Simulation summary

Calculations on Au₂Ti₅V (P4̄m2, No. 115) with DFT-PBEsol yield an enthalpy of formation of -0.4 eV per atom.